Calculated properties

orthorhombic Ga2O6SbSc (#27)
functional: HSE
computed E_gap: 3.50 eV

TiPdPtGa (F-43m)
functional: HSE
D(E) averaged from about 0.2 eV below to about 0.2 eV above E_F: 0.576 states/eV per atom
avg. Fermi velocity v_F: 4.228 10⁵ m/s

cubic AgAsBa2 (#225)
functional: HSE
CBM effective mass: 0.14 m0

tetragonal Cu2Ti3 (#139), at the lattice parameters of Zr3Cu2
functional: r²SCAN
lowest zone-center optical phonon frequency (negative if imaginary): 104.8 cm^-1